DFT results

| Crystal | Symmetry | Case | Functional | Result |
|---|---|---|---|---|
| Ti$_{2}$CoPd$_{2}$Si$_{4}$ | P$\bar{3}$m1, No. 164 | - | PBEsol+DMFT | largest paramagnetic-state d-shell local moment at long times 0.193 μ_B; largest instantaneous d-shell moment m$_{inst}$ 1.628 μ_B; mass enhancement factor 1.150 |
| Sr$_{4}$CuAg$_{3}$Zn$_{2}$ | Cm, No. 8 | -1% isotropic strain within the (001) plane | r2SCAN+D3(BJ) | computed energy gap 0.00 eV |